Computed values

formula  symmetry  case  theory  remark  result
TiTaRu2Ga4  P4mm  -  DFT (PBEsol)  -  density of states N(E) averaged over approximately E$_{F}$ ± 0.2 eV 0.683 states/eV per atom
In$_{2}$AgNi$_{2}$Co$_{3}$  R3m  lattice parameters set to Pd$_{3}$Ni$_{2}$AgIn$_{2}$ values  BEEF-vdW  -  density of states N(E) averaged over approximately E$_{F}$ ± 0.2 eV 1.440 states/eV per atom; DOS spin polarization near E$_{F}$ -70.98 %; largest local magnetic moment (spin contribution) 1.687 μB
L12 titanium trialuminide  Pm-3m  (001) biaxial strain, ε$_{∥}$ = +1.5%, ε$_{⊥}$ = 0  hybrid DFT (HSE06)  -  density of states N(E) averaged over approximately E$_{F}$ ± 0.2 eV 0.462 states/eV per atom; mean carrier speed at the Fermi energy 6.450 10⁵ m/s
CaTeSe$_{2}$  P4mm  -  BEEF-vdW  doubtful: the k-mesh, or the interpolation on it, may be too coarse  density of states N(E) averaged over approximately E$_{F}$ ± 0.2 eV 0.029 states/eV per atom
Nb$_{2}$SiC  P6$_{3}$/mmc  under biaxial strain of -1% in the (0001) plane  DFT (PBEsol)  -  density of states N(E) averaged over approximately E$_{F}$ ± 0.2 eV 0.371 states/eV per atom; strain energy 2.483 meV atom⁻¹; average of the two in-plane principal stresses (tension taken as positive) -2.895 GPa
Mn$_{2}$C  P6$_{3}$/mmc  -  DFT (LDA)  -  density of states N(E) averaged over approximately E$_{F}$ ± 0.2 eV 0.507 states/eV per atom
Cu$_{3}$S$_{2}$Se  R3m  -  DFT (r2SCAN)  -  density of states N(E) averaged over approximately E$_{F}$ ± 0.2 eV 0.781 states/eV per atom; arithmetic mean of the Voigt and Reuss shear moduli 17.30 GPa; Young's modulus (Voigt–Reuss–Hill average) 48.62 GPa; elastic constant C$_{11}$ 101.5 GPa; elastic constant C$_{12}$ 74.63 GPa; elastic constant C$_{13}$ 70.73 GPa
CdPd$_{2}$MgSr  I-4m2  -  DFT (LDA)  -  density of states N(E) averaged over approximately E$_{F}$ ± 0.2 eV 0.374 states/eV per atom